First-principles data

## surface step CH3C(C)CC(CH3)CHO* + O* → CH3C(C)CC(CH3)CO* + OH* on the (10-11) face of ruthenium
harmonic transition-state theory on rev-vdW-DF2 results
remark: this method missed its lab check on barriers; a lower path, on which other bonds change too, may exist
log10 of the forward rate constant in s⁻¹ (200 °C, per site at unit coverages): -1.0
log10 of the forward rate constant in s⁻¹ (300 °C, per site at unit coverages): 1.6
log10 of the forward rate constant in s⁻¹ (400 °C, per site at unit coverages): 3.4
log10 of the backward rate constant in s⁻¹ (300 °C, per site at unit coverages): 2.0